Simulation summary

When Sr3CaCu2Sb2 [P-4m2] is calculated with GGA-PBEsol, the shear modulus (Hill average) is 23.92 GPa, the Young's modulus (Hill average) is 58.76 GPa, the highest zone-centre vibration of the computed cell is 170.0 cm⁻¹, the energy of mixing from Sr2CuSb and Ca2CuSb in the Fm-3m structure is 8.162 meV/atom, the Poisson's ratio (Hill average) is 0.228 and the longitudinal speed of sound in a polycrystal is 3.678 km/s. We ran SevenNet-l3i5 (machine-learned potential) on Y6AsBi2Sb3 [C2] and found that its shear modulus (Hill average) is 26.86 GPa, its Young's modulus (Hill average) is 69.89 GPa, its highest zone-centre vibration of the computed cell is 156.4 cm⁻¹, its energy of mixing from Y6AsSb5 and Y6AsBi5 in the C2/m structure is 3.231 meV/atom, its Poisson's ratio (Hill average) is 0.301 and its longitudinal speed of sound in a polycrystal is 3.820 km/s. We ran MACE-MPA-0 (machine-learned potential) on Cd2BiSbAs2O10 [P1] and found that its shear modulus (Hill average) is 22.82 GPa, its Young's modulus (Hill average) is 57.74 GPa, its highest zone-centre vibration of the computed cell is 789.3 cm⁻¹, its energy of mixing from CdBiAsO5 and CdSbAsO5 in the P-1 structure is -1.853 meV/atom, its Poisson's ratio (Hill average) is 0.265 and its longitudinal speed of sound in a polycrystal is 3.494 km/s. When KIrF6 [R-3m] is calculated with GGA-PBEsol, the shear modulus (Hill average) is 6.08 GPa, the Young's modulus (Hill average) is 16.30 GPa, the elastic constant C11 is 27.38 GPa, the elastic constant C12 is 16.89 GPa, the elastic constant C13 is 8.80 GPa and the elastic constant C33 is 29.57 GPa.